DFT results

| crystal | symmetry | theory | remark | enthalpy of mixing ΔH_mix from the Pm end members PtPdNi2Si4 and PtPdNi2Ge4 [meV/atom] |
|---|---|---|---|---|
| PtPdNi2Si3Ge | No. 6 | SCAN | doubtful: it includes the strain energy of another functional's geometry | -0.403 |
| PtPdNi2Si2Ge2 | No. 6 | LDA (VWN) | doubtful: it includes the strain energy of another functional's geometry | 23.33 |